Calculated properties

With HSE06 + SOC, we obtain for electrons in RbLiSO4 [P21/c] a S (300 K, doping 1e+18 cm⁻³) of -421 uV/K, a S (300 K, doping 1e+19 cm⁻³) of -229 uV/K and a S (300 K, doping 1e+20 cm⁻³) of -76 uV/K.
With r2SCAN + SOC, we obtain for electrons as charge carriers in Ag$_{4}$SiO$_{4}$ (silver orthosilicate) [P4$_{2}$/n, tetragonal] (remark: The undoped crystal's own electrons and holes change the coefficient by 10 μV/K or more up to 10¹⁸ per cm³ at 900 K, and the second set's often at heavier doping and lower temperature too. Those values hang on the gap, and on giving electrons and holes the same relaxation time. r2SCAN usually makes a gap too narrow. HSE06 gives these bands a gap of 1.84 eV) a S (300 K, doping 1e+18 cm⁻³) of -474 uV/K, a S (300 K, doping 1e+19 cm⁻³) of -279 uV/K, a S (300 K, doping 1e+20 cm⁻³) of -110 uV/K and a S (300 K, doping 1e+21 cm⁻³) of -29 uV/K.
With HSE06 + SOC, we obtain for hole-type charge carriers in monoclinic Cu$_{2}$SiS$_{3}$ a S (300 K, doping 1e+18 cm⁻³) of 603 uV/K, a S (300 K, doping 1e+19 cm⁻³) of 406 uV/K, a S (300 K, doping 1e+20 cm⁻³) of 221 uV/K and a S (300 K, doping 1e+21 cm⁻³) of 84 uV/K.
Calculations on hole-type charge carriers in Cd$_{3}$(BO$_{3}$)$_{2}$ (cadmium orthoborate) [Pnnm, orthorhombic] with r2SCAN + SOC yield a S (300 K, doping 1e+18 cm⁻³) of 566 uV/K, a S (300 K, doping 1e+19 cm⁻³) of 369 uV/K, a S (300 K, doping 1e+20 cm⁻³) of 183 uV/K and a S (300 K, doping 1e+21 cm⁻³) of 58 uV/K.
With HSE06 + SOC, we obtain for holes in CaAl2Si2 [P-3m1] a S (300 K, doping 1e+18 cm⁻³) of -41 uV/K, a S (300 K, doping 1e+19 cm⁻³) of -38 uV/K, a S (300 K, doping 1e+20 cm⁻³) of 3 uV/K and a S (300 K, doping 1e+21 cm⁻³) of 26 uV/K.
Calculations on electrons as charge carriers in tantalum rhodium silicide (TaRhSi) [Pnma, orthorhombic] with r2SCAN + SOC (remark: The undoped crystal's own electrons and holes change the coefficient by 10 μV/K or more up to 10²¹ per cm³ at 300 K, up to 10²¹ at 600 K and up to 10²¹ at 900 K, and the second set's often at heavier doping and lower temperature too. Those values, of which some even have their sign reversed, hang on the overlap, and on giving electrons and holes the same relaxation time. HSE06 gives these bands no gap) yield a S (300 K, doping 1e+18 cm⁻³) of 12 uV/K, a S (300 K, doping 1e+19 cm⁻³) of 12 uV/K, a S (300 K, doping 1e+20 cm⁻³) of 11 uV/K and a S (300 K, doping 1e+21 cm⁻³) of -10 uV/K.
With r2SCAN + SOC, we obtain for hole-type charge carriers in yttrium copper antimonide (Y$_{3}$Cu$_{3}$Sb$_{4}$) [I$\bar{4}$3d, cubic] (remark: The undoped crystal's own electrons and holes change the coefficient by 10 μV/K or more up to 10¹⁹ per cm³ at 600 K and up to 10²⁰ at 900 K, and the second set's often at heavier doping and lower temperature too. Those values, of which some even have their sign reversed, hang on the gap, and on giving electrons and holes the same relaxation time. r2SCAN usually makes a gap too narrow. HSE06 gives these bands a gap of 0.51 eV) a S (300 K, doping 1e+18 cm⁻³) of 552 uV/K, a S (300 K, doping 1e+19 cm⁻³) of 359 uV/K, a S (300 K, doping 1e+20 cm⁻³) of 174 uV/K and a S (300 K, doping 1e+21 cm⁻³) of 49 uV/K.
Calculations on electrons as charge carriers in ordered Mg$_{0.75}$Zn$_{0.25}$O [Cm, monoclinic] with r2SCAN + SOC yield a S (300 K, doping 1e+18 cm⁻³) of -352 uV/K, a S (300 K, doping 1e+19 cm⁻³) of -168 uV/K and a S (300 K, doping 1e+20 cm⁻³) of -48 uV/K.
With r2SCAN + SOC, we obtain for electrons in TlBr [Cmcm] a S (300 K, doping 1e+18 cm⁻³) of -430 uV/K, a S (300 K, doping 1e+19 cm⁻³) of -241 uV/K, a S (300 K, doping 1e+20 cm⁻³) of -100 uV/K and a S (300 K, doping 1e+21 cm⁻³) of -27 uV/K.
With r2SCAN + SOC, we obtain for hole-type charge carriers in Ca$_{3}$Si$_{2}$P$_{4}$ [P2$_{1}$/c, monoclinic] (remark: The undoped crystal's own electrons and holes change the coefficient by 10 μV/K or more up to 10¹⁸ per cm³ at 900 K, and the second set's often at heavier doping and lower temperature too. Those values hang on the gap, and on giving electrons and holes the same relaxation time. r2SCAN usually makes a gap too narrow. HSE06 gives these bands a gap of 1.52 eV) a S (300 K, doping 1e+18 cm⁻³) of 460 uV/K, a S (300 K, doping 1e+19 cm⁻³) of 266 uV/K, a S (300 K, doping 1e+20 cm⁻³) of 98 uV/K and a S (300 K, doping 1e+21 cm⁻³) of 35 uV/K.
With r2SCAN + SOC, we obtain for hole-type charge carriers in strontium aluminum chromium oxide (Sr$_{4}$Al$_{6}$CrO$_{16}$) [I$\bar{4}$m2, tetragonal] a S (300 K, doping 1e+18 cm⁻³) of 570 uV/K, a S (300 K, doping 1e+19 cm⁻³) of 373 uV/K, a S (300 K, doping 1e+20 cm⁻³) of 187 uV/K and a S (300 K, doping 1e+21 cm⁻³) of 58 uV/K.
With HSE06 + SOC, we obtain for electrons in Ba3SbBO3 [P63/mmc] a S (300 K, doping 1e+18 cm⁻³) of -628 uV/K, a S (300 K, doping 1e+19 cm⁻³) of -430 uV/K, a S (300 K, doping 1e+20 cm⁻³) of -243 uV/K and a S (300 K, doping 1e+21 cm⁻³) of -93 uV/K.